Formula & Case & Functional & Remark & Stable charge state at the VBM of 4H-SiC [e] & Defect charge state with the Fermi level at the conduction band edge of 4H-SiC [e] \\
\hline
Si_C near the 4H-SiC(11$\bar{2}$0)/SiO$_{2}$ interface & at a depth of 0.5 Å in the 4H-SiC from interface 1, site bound to 4 Si & DFT (r2SCAN) & one site in one model; shallow levels aren't counted; includes a wider rearrangement of the stack; involves a charge that breaks a bond of the interface's own & 2 & -2 \\